First-principles data

Task: estimate the MS1 result for the (110) facet of AlZnTi$_2$ in P4/mmm (7.9 Å thick film).
Answer: E$_{vac}$ − E$_F$ 4.0 eV

Task: estimate the DFT-HSE06 result for a neutral Au-on-Sn antisite in AuCu4Sn in F-43m (24-atom cell, from the pure elements) (remark: doubtful: it includes the strain energy of another functional's geometry).
Answer: ΔE$_f$ 0.0 eV

Task: estimate the DFT-PBEsol result for a neutral vanadium vacancy (Vac$_{V}$) (site 2 of 4) in ordered V$_3$W$_{0.5}$Mo$_{0.5}$ in Amm2 (supercell size: 32 atoms, reference: pure elements).
Answer: ΔE$_f$ 3.3 eV

Task: estimate the MACE-MPA-0 (machine-learned potential) result for WCoPt2 in Cmcm.
Answer: arithmetic mean of the Voigt and Reuss shear moduli 121.8 GPa, Young's modulus E in the Hill approximation 320.9 GPa, ω$_{max}$(Γ) of the simulation cell 207.1 cm⁻¹, enthalpy of mixing ΔH$_{mix}$ from the P63/mmc end members WCo$_3$ and WPt$_3$ -29.95 meV per atom, Voigt-Reuss-Hill Poisson ratio ν$_{VRH}$ 0.318 and polycrystalline P-wave velocity 4.976 km s⁻¹

Task: estimate the DFT-PBEsol result for the (11-20) facet of CuCo$_5$ in P-6m2 (6.2 Å thick film).
Answer: density of electronic states g(E) within roughly 0.2 eV on either side of the Fermi level 0.953 states/eV per atom, electron spin polarization in an energy window around E$_F$ -70.78 % and maximum spin magnetic moment on a single atom 1.926 μB

Q: What does r2SCAN+D3(BJ)-ATM give for a neutral iodine vacancy (V$_{I}$) in CdCa$_2$I$_6$ in P-31m (supercell size: 27 atoms, reference: pure elements) (remark: doubtful: it includes the strain energy of another functional's geometry)?
A: The ΔE$_f$ is 3.5 eV.

Q: What does DFT-r2SCAN give for NiCu$_3$Sr$_4$Ge$_2$Si$_2$ in Fmm2?
A: The ΔE$_f$ is -0.4 eV/atom.

Task: estimate the HSE06+D3 result for a 2D sheet of Y$_2$CI$_2$ in R-3m (2-layer).
Answer: computed smallest direct gap 1.621 eV and hole eff. mass (directional harmonic avg.) 0.346 m_0

Q: What does r2SCAN+D3(BJ) give for the (11-20) facet of Sc$_2$MgO in R3m (4.8 Å thick film)?
A: The E$_{surf}$ is 1.4 J/m².

Task: estimate the DFT (LDA) result for the (010) facet of NbRhO$_4$ in P2/c (17.1 Å thick film).
Answer: computed smallest direct gap 0.628 eV

Task: estimate the PBEsol+DMFT result for the (10-11) facet of Co$_6$Ru in R-3 (4.1 Å thick film).
Answer: maximum PM-phase persistent d-shell moment 1.532 μB, maximum equal-time d-shell moment 1.862 μB and effective mass enhancement 3.499

Q: What does DFT-PBEsol give for Nb$_2$BaNaO$_6$ in P4/mmm?
A: The density of electronic states g(E) within roughly 0.4 eV on either side of the Fermi level is 0.176 states/eV per atom, the arithmetic mean of the Voigt and Reuss shear moduli is 105.2 GPa, the Young's modulus E in the Hill approximation is 266.3 GPa, the stiffness matrix element C11 is 324.5 GPa, the stiffness matrix element C12 is 154.8 GPa and the stiffness matrix element C13 is 90.57 GPa.

Task: estimate the DFT-r2SCAN result for a substitutional molybdenum impurity at the vanadium site (Mo$_{V}$) (site 1 of 4) in V$_2$O$_3$F$_3$ in P1 (substitution level 1/12).
Answer: a-axis lattice constant 5.134 angstrom, unit-cell parameter b 5.279 angstrom, lattice constant c 8.918 angstrom and relative change in volume per atom -0.389 %

Task: estimate the HISS result for ReUO$_6$ in P4/mmm.
Answer: computed bandgap energy 0.0 eV

Q: What does DFT-r2SCAN give for a (110) film of Y8RuCu2 (about 10 Å thick (on the ordered crystal's own axes))?
A: The density of electronic states g(E) within roughly 0.2 eV on either side of the Fermi level is 1.072 states/eV per atom.

Task: estimate the optB88-vdW result for a substitutional tantalum impurity at the titanium site (Ta$_{Ti}$) in L12 Pd$_3$Ti in Pm-3m (substitution level 1/8) (remark: doubtful).
Answer: density of electronic states g(E) within roughly 0.4 eV on either side of the Fermi level 1.074 states/eV per atom

Q: What does DFT-r2SCAN give for Fe_Pt (next to 8 Pt and 4 Y) in YMnPt6 intermetallic in P4/mmm (substitution level 1/24)?
A: The density of electronic states g(E) within roughly 0.4 eV on either side of the Fermi level is 0.660 states/eV per atom, the electron spin polarization in an energy window around E$_F$ is 7.31 % and the maximum spin magnetic moment on a single atom is 4.219 μB.

Q: What does DFT-r2SCAN give for ordered CuIn$_{0.5}$Ga$_{0.5}$S$_2$ in I-42m?
A: The ΔE$_f$ is -0.7 eV/atom.

Q: What does DFT-PBEsol give for ordered Sr$_{0.5}$Ca$_{1.5}$Si$_{0.75}$Ge$_{0.25}$ in Pm?
A: The conduction-band effective mass is 0.19 m_0.

Q: What does r2SCAN+D3(BJ)-ATM give for a substitutional hafnium impurity at the tantalum site (Hf$_{Ta}$) (site 3 of 3) in MoTa$_5$ in C2/m (substitution level 1/20)?
A: The density of electronic states g(E) within roughly 0.4 eV on either side of the Fermi level is 1.033 states/eV per atom.

Q: What does DFT-HSE06 give for a substitutional aluminum impurity at the gallium site (Al$_{Ga}$) in GaNbZr in I4/mmm (substitution level 1/10)?
A: The ΔE$_{sub}$ is 0.5 eV.

Task: estimate the DFT-HSE06 result for a neutral tantalum vacancy (V$_{Ta}$) (5-fold site) in Ta$_3$Sc$_2$C$_4$ in C2/m (supercell size: 27 atoms, reference: pure elements) (remark: doubtful: it includes the strain energy of another functional's geometry).
Answer: ΔE$_f$ 6.0 eV

Task: estimate the DFT-PBEsol result for the (100) facet of PdY$_2$Ge$_2$ in P4/mbm (10.1 Å thick film).
Answer: density of electronic states g(E) within roughly 0.2 eV on either side of the Fermi level 0.590 states/eV per atom

Task: estimate the DFT-PBEsol result for a substitutional silicon impurity at the iodine site (Si$_{I}$) in CsIO$_3$ in R3m (-1.6% equibiaxial strain parallel to (0001), Si doping level 25%).
Answer: net μ$_{spin}$ per cell 0.998 μB and maximum spin magnetic moment on a single atom 0.134 μB

Q: What does DFT-r2SCAN give for the (110) facet of CuAuNi$_2$ in P4mm (5.7 Å thick film)?
A: The magnetic moment is 0.3 μB per atom.

Q: What does mBEEF give for the (100) facet of ordered CdSn$_{0.5}$Si$_{0.5}$As$_2$ in I-4 (14.9 Å thick film)?
A: The EA is 4.1 eV.

Task: estimate the PET-MAD-S 1.6 (machine-learned potential) result for the (100) facet of ordered CdSn$_{0.5}$Ge$_{0.5}$P$_2$ in I-4 (14.5 Å thick film).
Answer: E$_{surf}$ 0.8 J/m²

Q: What does PBEsol+D3(BJ) give for ordered Mg$_{0.25}$Hg$_{0.25}$Zn$_{0.5}$Se$_{0.25}$S$_{0.75}$ in Cm (remark: doubtful: it includes the strain energy of another functional's geometry)?
A: The enthalpy of mixing ΔH$_{mix}$ from the Cm end members MgHgZn$_2$Se$_4$ and MgHgZn$_2$S$_4$ is -8.507 meV per atom.

Task: estimate the DFT-r2SCAN result for VLiF$_6$ in C2/m.
Answer: computed max. energy gap near E$_F$ 3.428 eV and computed HOMO-LUMO gap 3.428 eV

Q: What does DFT-r2SCAN give for Sr4In2Ga in R-3m?
A: The cell volume per atom is 37 Å^3/atom.

Q: What does optB86b-vdW give for a substitutional cadmium impurity at the manganese site (Cd$_{Mn}$) in MnCr$_2$V in I4/mmm (substitution level 1/8)?
A: The density of electronic states g(E) within roughly 0.4 eV on either side of the Fermi level is 0.873 states/eV per atom.

Q: What does PBEsol+SOC give for Er$_2$Ba$_3$O$_5$Cl$_2$ in I4/mmm (remark: doubtful)?
A: The maximum spin magnetic moment on a single atom is 2.724 μB and the highest atom-resolved orbital moment m$_L$ in absolute value is 3.268 μB.